Calculated properties

Within HSE06@PBE, the (100) surface of GaAl4As5 in Imm2 (8.0 Å film) is found to have an E$_{vac}$ − E$_{VBM}$ of 5.69 eV.
Experiment gives GaAs (F-43m) an ionisation energy of 5.5 eV (photoemission threshold). The (10-10) surface of wurtzite GaAs in P63mc (10.3 Å film) was studied in r2SCAN, where its E$_{vac}$ − E$_{VBM}$ equals 5.13 eV.
A (10$\bar{1}$0)-cut slab of aluminum arsenide (AlAs) (~14 Å thick) was studied in PBE+D3(BJ), where its E$_{vac}$ − E$_{VBM}$ equals 5.41 eV.
Within r2SCAN+rVV10, In$_3$AlP$_4$(010) in Cm, monoclinic (film 4.1 angstroms in thickness) is found to have an E$_{vac}$ − E$_{VBM}$ of 5.81 eV.
Within HSE06@PBE, the (001) surface of wolframite-type MgWO4 in P2/c (9.9 Å film) is found to have an E$_{vac}$ − E$_{VBM}$ of 8.39 eV.
Within PBE+D3(BJ), an ultrathin sheet of hafnium oxide (HfO$_2$) in P$\bar{3}$m1, trigonal (2-layer) is found to have an E$_{vac}$ − E$_{VBM}$ of 7.87 eV.
The (010) surface plane of cotunnite (lead chloride) (film 4.5 angstroms in thickness) was studied in PBE, where its E$_{vac}$ − E$_{VBM}$ equals 7.13 eV.
Within PBE, layered α-lithium aluminate(11$\bar{2}$0) (film 5.6 angstroms in thickness) is found to have an E$_{vac}$ − E$_{VBM}$ of 5.98 eV.
An ultrathin sheet of Ga$_2$TeSe in P6$_3$mc, hexagonal (3-layer) was studied in r2SCAN+D3(BJ) (remark: doubtful), where its E$_{vac}$ − E$_{VBM}$ equals 5.70 eV.
wurtzite-derived zinc silicon nitride(010) (film 9.4 angstroms in thickness) was studied in PBEsol, where its E$_{vac}$ − E$_{VBM}$ equals 6.12 eV.
The (110) surface of Pb4SnSe5 in I4/mmm (6.1 Å film) was studied in PBEsol, where its E$_{vac}$ − E$_{VBM}$ equals 4.16 eV.
Within PBEsol, an ultrathin sheet of Bi$_2$InSbTe$_6$ (remark: doubtful) is found to have an E$_{vac}$ − E$_{VBM}$ of 5.35 eV.
The (101) surface plane of indium monotelluride (InTe) in I4/mcm, tetragonal (film 5.4 angstroms in thickness) was studied in PBEsol, where its E$_{vac}$ − E$_{VBM}$ equals 4.67 eV.
A sheet of SnBiSbTe4 was studied in r2SCAN (remark: doubtful), where its E$_{vac}$ − E$_{VBM}$ equals 5.17 eV.
Within r2SCAN, a (11$\bar{2}$0)-cut slab of AlBN$_2$ (roughly 8 Å in thickness, a {110} face of the cubic parent, outermost aluminum substituted with antimony) is found to have an E$_{vac}$ − E$_{VBM}$ of 5.39 eV.
Within PBEsol, a neutral Se antisite on the Te site (SeTe) (next to 2 Bi and 1 Sc) in a sheet of BiScSeTe$_2$ (20-site supercell) (remark: doubtful) is found to have an E$_{vac}$ − E$_{VBM}$ of 5.43 eV.